Computed values

| Compound | Space group | System | Method | Remark | Result |
|---|---|---|---|---|---|
| NH-covered TiN(111) with one group on every site that the next nitrogen layer would occupy | - | reaction N-H* + MoO2Cl2 → N-MoO2Cl* + HCl, 0.93 nm² surface unit cell, gas-phase pressure of 10 Pa | transition-state theory on rev-vdW-DF2//r²SCAN+rVV10 | this method missed its lab check on sticking probabilities | lg(k_rev/s⁻¹), T = 250 °C -0.6; log10 of the reactive sticking probability at 250 °C -7.1 |
| AlN (10-10) face with all top aluminum sites singly occupied by NH2 and all top nitrogen sites singly occupied by hydrogen | - | Cl atom (in AlCl2; bonded to Al; accepting 3 H bonds from N; one of 2 alike) of the adsorbed product of the step N-H* + AlCl3 → N-AlCl2* + HCl, adsorbate coverage of 1.08 per nm² | r²SCAN ΔSCF on r²SCAN+rVV10 geometries | not checked against measurements; the product may have lower forms | Cl 2p3/2 core-level shift with respect to Al-bound Cl in gaseous AlCl3 -2.90 eV; initial-state Cl 2p3/2 chemical shift referenced to Al-bonded Cl in the free AlCl3 molecule -1.56 eV; final-state contribution to the Cl 2p3/2 core-level shift relative to Cl bonded to Al in gas-phase AlCl3 -1.34 eV |
| silicon carbide | No. 186 | substitutional Zr on the Si site at the (4,1) stacking fault on the (0001) plane, 4H stacking, Zhdanov numbers ordered toward the Si-polar face, net charge 0, vs. its bulk k site | HSE06 on r²SCAN geometries (VASP) | not checked against measurements | E_seg (cubic stacking, 0.3 Å from the fault midplane toward the cation face) 0.226 eV; E_site (cubic stacking, 2.2 Å from the fault midplane toward the anion face) 0.238 eV; E_site (cubic stacking, 4.7 Å from the fault midplane toward the anion face) 0.012 eV |
| amorphous InGaZnO_x (In/Ga/Zn molar ratio 1/2/1) | - | O atom (neighbours Zn at 1.89 Å (which has 4 O), Ga at 1.90 Å (5 O), In at 2.26 Å (6 O), In at 2.29 Å (6 O)), quenched configuration 2, free of defects, after an energy-lowering rearrangement, broadening width 1 eV, measured ZnO peak used as the energy calibration standard | r²SCAN with half a core hole | such values missed their lab check; a learned potential made the glass | energy of the 5th of 5 peaks in the oxygen K-edge X-ray absorption spectrum 543.7 eV |
| NH3-assisted hydrolysis of the Ge–Ge bond in the germanium cluster model Ge(GeH3)(OH)2-GeH3 in aqueous solution | - | explicit solvation by 3 further H2O, 1 mol dm⁻³ etchant, by an associative mechanism | ωB97M-V/SMD//B3LYP-D4 | this method missed its lab check | product complex (PC) electronic energy relative to infinitely separated reactants -46.4 kJ mol⁻¹ |
| HF-dosed hydroxylated m-HfO2(001), 7.6 bridging OH/nm² before dosing and 5.7 HF/nm² adsorbed | - | removal of one surface atom as H2O(g), in-plane supercell area: 1.05 nm2 | HSE06//r²SCAN+rVV10 | not checked against measurements; a rebuilt layer, which a real surface needn't reach; an upper bound | lowest-energy removal cost among the sites examined, any ligands taken off the surface 0.64 eV |
| B_i at the (011) twin boundary in TiSi2 (C54) | - | solute coverage 0.88 nm⁻², axes a < b < c | r2SCAN | not checked against measurements | segregation energy from the same sort of site in bulk TiSi2 (negative if bound) at the most stable site -0.09 eV |
| YAG (yttrium aluminum garnet) | - | interstitial sodium (Na_i) | r2SCAN | - | Q_Bader(Na), q = +1 0.83 e |
| bare Ru(0001) | - | ethanol adsorbed, 1.01 nm² cell | r²SCAN+rVV10 | - | d(O_ads–Ru_surf), shortest 2.25 Å; net charge of the adsorbed molecule by Bader charge analysis 0.02 e |
| Cu2O(100) with 5.6 bridging OH per nm² (a model of copper's native oxide) | - | reaction O-H* + Ru(EtCp)(dmpd) → O-Ru(EtCp)* + Hdmpd (Ru(EtCp)(dmpd) = (2,4-dimethylpentadienyl)(ethylcyclopentadienyl)ruthenium), 1.43 nm² cell, gas at 10 Pa | transition-state theory on optB88-vdW//r²SCAN+rVV10 | r2SCAN+rVV10 missed its lab check on sticking probabilities; crowded by its periodic images; the saddle may be that of another motion | activation energy of the reaction from the adsorbed state, from the local Arrhenius slope at 250 °C 1.18 eV; log10 of the first-order rate constant for reaction of the adsorbed species, in s⁻¹, at 250 °C 0.7 |
| reaction RuCp2(g) + AlH3(N(CH3)3)(g) → RuAl(s) + 2 CpH(g) + N(CH3)3(g) + 1/2 H2(g) | - | - | CCSD(T) with measured sublimation enthalpies and rev-vdW-DF2's formation energy of the solid | - | enthalpy change of the reaction at 298 K -0.65 eV |
| gaseous SiF3(hfac) | - | name: trifluoro(hexafluoroacetylacetonato)silane | ωB97M-V//ωB97X-D3(BJ) | - | weight of C-centered 2p orbitals in the relaxed anion's excess-electron orbital 66 %; weight of O-centered 2p orbitals in the relaxed anion's excess-electron orbital 25 %; weight of F-centered 2p orbitals in the relaxed anion's excess-electron orbital 5 %; root-mean-square radius of the excess electron's orbital at the optimized anion geometry 1.9 Å |
| a-SiO2 with 4.1 surface OH sites per nm² | - | band of the rock of CH3 bonded to C (mixed with the rock of CH3 bonded to N; the 2nd highest in wavenumber of 4 such; 4 modes per cell) at the reacting site after the step O-H* + Hf(NEtMe)4 → O-Hf(NEtMe)3* + HNEtMe, slab model with a cell area of 1.5 nm² | r²SCAN+rVV10 | one small patch, and a learned potential made the glass; the product may have lower forms | fraction of the band's vibrational character from the assigned motion 35 % |
| ionizing electron–SiF3(NH2) collision in the gas phase that yields the SiF3 cation, a neutral NH2 fragment and 2 free electrons | - | - | r²SCAN-D4//ωB97X-D3(BJ) | not checked against measurements | thermodynamic threshold energy at 0 K 14.04 eV |
| BuOH adsorbed on Co(0001), with a full layer of H in fcc hollows | - | not dissociated, surface concentration 1.19E14 cm-2 | r²SCAN+rVV10 | - | shortest non-bonded adsorbate H to surface Co distance 2.93 Å |
| pseudomorphic Ir film on Pt(110) | - | 2-monolayer film | r²SCAN+rVV10 | the program warned about an electronic state; the slab's magnetism may be an artefact | work function (WF) 5.13 eV; d_min between first-ML atoms and substrate Pt 2.88 Å; net atomic charge from Bader analysis, per first-layer atom 0.06 e; size of the outermost atomic layer's Hirshfeld spin moment, per atom 0.36 μ_B; Ed − EF of the surface layer -2.28 eV |
| F_O in amorphous In-Ga-Zn-O (In:Ga:Zn = 10:1:1) | - | O site whose first shell was In at 2.09, 2.15, 2.26 and 2.42 Å, electron chemical potential at the CBM, atomic chemical potentials set by ½F2 and ½O2 | HSE06 | a learned potential made the glass; not checked against measurements; one site in one model; in a larger cell the conduction band may take its electrons | formation energy in charge state -1 1.19 eV |
| Mo(110) (clean surface) | - | reaction TaCl5 → TaCl4* + Cl* at a full inhibitor layer of (dimethylamino)trimethylsilane (bound by SiMe3(NMe2) → SiC5H14N* + ½ H2; 2.0 per nm²), less one molecule per cell,, 1.54 nm² surface unit cell, gas-phase pressure of 10 Pa | transition-state theory on optB88-vdW//r²SCAN+rVV10 | not checked against measurements; the product can fall back, so it assumes a further step that takes 1 s; with estimated vibrations | log10(r_net / s⁻¹) per site at 250 °C, competing reactions neglected 0.3; log10(r_net / s⁻¹) per site at 400 °C, competing reactions neglected 0.2; log10(r_net / s⁻¹) per site at 550 °C, competing reactions neglected 0.2 |
| m-Hf0.5Zr0.5O2 (100) slab in vacuum (P21/c, 3 cation layers) | - | Hf and Zr ordered on alternating planes, unpassivated | r²SCAN+rVV10 | not checked against measurements; it may have no barrier to the lower form; only metastable; the k-mesh can miss a band edge | ionization potential (IP) at the face with the higher vacuum level 6.85 eV; ionization potential (IP) at the face with the lower vacuum level 5.70 eV; EA (higher-vacuum-level surface) 3.61 eV; electron affinity χ at the face with the lower vacuum level 2.46 eV; theoretical VBM–CBM gap (counting any surface states) 3.24 eV |
| sapphire (aluminum oxide) | - | oxygen-oxygen pair (O_i–O_i), charge +1, spin 1/2, about C1 symmetry, nucleus: Al with 5 O at 1.77 to 2.11 Å, 2.48 Å from the atom with the most spin | HSE06 | the isotropic part lacks core polarization | principal ²⁷Al hyperfine coupling of smallest magnitude -0.52 MHz; principal ²⁷Al hyperfine coupling of second-largest magnitude -3.02 MHz; largest-magnitude principal component of A(²⁷Al) -3.16 MHz |
| gas-phase reaction Mo(OEt)6 + H2O → Mo(OH)(OEt)5 + EtOH | - | - | r²SCAN-D4//PBE0-D3(BJ) | not checked against measurements; the barrier from the reactants' complex may be much higher | single-step enthalpy barrier at 298 K from separated reactants 49.1 kJ mol⁻¹ |
| the reaction Ir(CH2CHCHCH2)(Cp)* + O* → Ir(CH2CHCCH2)(Cp)* + OH* on Ir(211) | - | - | rev-vdW-DF2 | this method missed its lab check; the barrier may be far too high, as the path may not begin at the reactant's lowest pose | Ea relative to separately adsorbed reactants 2.32 eV |
| amorphous In-Ga-Zn oxide (In:Ga:Zn = 3:1:1) | - | O atom (bonded to 4 In at 2.13 to 2.19 Å), defect-free, quenched sample 1 | HSE06 on r²SCAN geometries | such values missed their lab check; a learned potential made the glass | C_Q(¹⁷O) 2.43 MHz |
| melt-quenched amorphous InGaZnO4 (quench rate 270 K/ps) | - | In atom (with a share of the trapped electrons; neighbours O at 2.09, 2.22, 2.25 and 2.26 Å; nearest metal In at 2.68 Å; 2.05 Å from the defect) at an O vacancy (charge 0; the missing O was bonded to 3 In and 1 Ga; nearest metals In at 1.5 Å, In at 2.1 Å, In at 2.4 Å, Ga at 2.8 Å and In at 3.7 Å) | r2SCAN | a learned potential made the glass | change in atomic-sphere s occupancy Δns (same atom, with the defect minus without) 0.17 |
| aqueous [MoCl2(OH)2(H2O)2]⁻ | - | octahedral, quartet | B3LYP-D4/C-PCM with no outer waters | - | highest vibrational wavenumber in the harmonic approximation 3810 cm-1 |
| aqueous cleavage of the Si-O bond of Si(OH)3-OAl(OH)3⁻ (a cluster model of a silicate of Al) by water | - | neat H₂O, associative path, 3 added explicit H₂O | ωB97M-V/SMD//B3LYP-D4 | this method missed its lab check; the change with temperature is unreliable; the metal has fewer neighbors than in many solids, so may react far more easily than its film; the metal may hold too few waters; forms with a further bridge, which can be much lower, were left out | activation free energy at 80 °C (largest rise from the reactants or any earlier minimum) 121.1 kJ mol⁻¹; log₁₀(k_TST/s⁻¹) per bond (pure H₂O, 80 °C) -5.0; activation free energy at 160 °C (largest rise from the reactants or any earlier minimum) 138.0 kJ mol⁻¹; log₁₀(k_TST/s⁻¹) per bond (pure H₂O, 160 °C) -3.7 |
| polar orthorhombic (Pca21) HfO2 with Ce on 25% of the cation sites | - | stress-free, one quasi-random Hf24Ce8O64 cell, single domain, axis 1 the long one and 3 along the polarization as counted from fluorite | r2SCAN | not checked against measurements | elastic stiffness C11 323 GPa; elastic stiffness C22 386 GPa; elastic stiffness C33 381 GPa; elastic stiffness C23 143 GPa; elastic stiffness C13 116 GPa; elastic stiffness C12 140 GPa |
| undoped tetragonal Hf0.25Zr0.75O2 (P42/nmc) with charge-uncompensated vacancies on 3.12% of O sites | - | zero stress, one Zr24Hf8O62 special quasirandom structure (SQS) | r²SCAN+rVV10 | - | Hf effective coordination number 6.5; average bond length of Hf 2.135 Å; Zr effective coordination number 6.5; average bond length of Zr 2.157 Å; O effective coordination number 3.3; average bond length of O 2.151 Å |
| Si0.5Ge0.5(100)-(2×1), with one H on each dimer atom | - | etch step (*Ge)(*Si)Si(OH)2 + H2O(g) → (*Si)Si(OH)3 + *GeH (H2O breaking the Si-Ge back bond; once the site has reacted with 1 H2O), at the Si that starts bonded to O at 1.64, O at 1.65, Si at 2.36 and Ge at 2.40 Å, whose 2.40 Å bond breaks, 1.22 nm² cell | rev-vdW-DF2//r²SCAN+rVV10 | not checked against measurements; one random arrangement of the alloy | adsorption energy E_ads before reaction (negative = exothermic) -0.47 eV; reaction energy ΔEr (product relative to isolated reactants) -0.52 eV |
| HfO2/SiO2 (IL)/Si(001) | - | Si atom (bonded to 1 O at 1.65 Å, 1 Br at 2.24 Å and 2 Si at 2.29 to 2.31 Å; bonded to the added Br; 0.8 Å into the Si from the Si/SiO2 interface at the channel's upper face) at a Si dangling bond (backed by two Si and one O) with added Br (charge 0; 0.2 Å into the Si from the Si/SiO2 interface at the channel's upper face) in a stack | HSE06 ΔSCF | atoms' shifts narrowly missed their lab check; one small model of the interface; the frozen core made Si's shifts 12% too large in test molecules | ΔBE (Si 2p, same atom, with defect minus without) 0.65 eV |
| gas-phase formation of SnCl3I and SiH2ClI from SnCl4 and SiH2I2 via ligand exchange | - | - | transition-state theory with Eckart tunneling on r²SCAN-D4//ωB97X-D3(BJ) | not checked against measurements | common logarithm of the high-pressure limiting rate coefficient in cm³ molecule⁻¹ s⁻¹ at 100 °C -27.8; common logarithm of the high-pressure limiting rate coefficient in cm³ molecule⁻¹ s⁻¹ at 200 °C -25.0; common logarithm of the high-pressure limiting rate coefficient in cm³ molecule⁻¹ s⁻¹ at 300 °C -23.2; common logarithm of the high-pressure limiting rate coefficient in cm³ molecule⁻¹ s⁻¹ at 400 °C -21.9 |
| polar Pca2₁ phase of Hf0.5Zr0.5O2 with 12.5 cat.% Gd and compensating vacancies on 3.12% of O sites | - | (001)-oriented film, ε = 0% (biaxial), one Hf14Zr14Gd4O62 special quasirandom structure, monodomain, x1 along the long cell axis, x3 along P referenced to fluorite | LDA | not checked against measurements | piezoelectric modulus d33,f of a laterally clamped film along the surface normal -2.53 pm/V |